Computed values

r2SCAN predicts that ordered In0.25Ga0.5Al0.25P (space group P-4m2) has an average volume per atom of 21.6 Å3/atom.
TM predicts that GaZn2LaMg (space group I-4m2) has an average volume per atom of 20.2 Å3/atom.
r2SCAN gives SrSi4O9 (space group P-6c2) a density of 3.427 g/cm³, an average nearest-neighbor distance of 1.700 Å, an a-axis length of 6.396 Å, a cell length c of 9.408 Å and an average distance between Sr and its 6 nearest neighbours of 2.674 Å.
PBEsol gives ordered Zr2BSn0.5Ge0.5 (space group P-6m2) an elastic stiffness c33 of 225.7 GPa, an elastic stiffness c44 of 88.45 GPa, a Voigt-Reuss-Hill Poisson ratio ν_VRH of 0.228, an isotropic aggregate VP of 5.931 km/s, a polycrystalline transverse sound velocity of 3.519 km/s and a ΘD (elastic) of 442.2 K.
HSE06+D3(BJ) gives ordered ZrS1.5Te0.5 (space group Pm) a ΔHf of -1.64 eV/atom.
BLYP gives Co2RbP2 (space group I4/mmm) an average volume per atom of 20.1 Å3/atom.
r2SCAN+D3(BJ)-ATM predicts that YBiF6 (space group Fm-3m) has a ΔHf of -3.43 eV/atom.
SevenNet-0 (machine-learned potential) predicts that In2Zn2CdO6 (space group R3m) has a VRH shear modulus G of 34.86 GPa, a VRH Young's modulus of 95.82 GPa, an elastic stiffness c11 of 185.5 GPa, an elastic stiffness c12 of 123.0 GPa, an elastic stiffness c13 of 84.96 GPa and an elastic stiffness c33 of 189.1 GPa.
r2SCAN+D3(BJ)-ATM gives SnAg2F6 (space group P-31m) (on the lattice of Na2SnF6) a calculated band gap Eg of 1.36 eV.
MACE-MPA-0 (machine-learned potential) predicts that CoMn2Ge (space group F-43m) (+1.5% shear strain between [110] and [001]) has a lowest optical phonon frequency at Γ (imaginary shown as negative) of 201.5 cm⁻¹.
HSE06 predicts that CoMnTiGe (space group F-43m) has a lowest optical phonon frequency at Γ (imaginary shown as negative) of 242.4 cm⁻¹.
PBEsol predicts that Fe5Ge (space group Cmmm) (remark: doubtful: it relaxed to a cell whose proportions differ from the given one's by over 8%; without LO-TO splitting) has an ω_max(Γ) of 314 cm⁻¹.
DD-r2SCANH+SOC gives ZnMgCd4Se5Te (space group Cm) a calculated band gap Eg of 1.96 eV.
PBEsol gives vacancy-ordered double perovskite PtCs2Cl6 (space group Fm-3m) (at 2 GPa) a lowest optical phonon frequency at Γ (imaginary shown as negative) of 58.98 cm⁻¹, a lattice thermal conductivity (κxx + κyy + κzz)/3 at 300 K of 1.157 W m-1 K-1 and a direction-averaged lattice contribution to the thermal conductivity at 300 K with every element isotopically pure of 1.168 W m-1 K-1.
PBEsol gives AuSr2 (space group Pnnm) a DOS near EF (about ±0.2 eV) of 0.582 states/eV per atom, a VRH shear modulus G of 9.95 GPa, a VRH Young's modulus of 26.11 GPa, a Voigt-Reuss-Hill Poisson ratio ν_VRH of 0.312, an isotropic aggregate VP of 2.653 km/s and a polycrystalline transverse sound velocity of 1.385 km/s.
vdW-DF3-opt2 predicts that defect chalcopyrite Al2CdTe4 has an average volume per atom of 32.4 Å3/atom.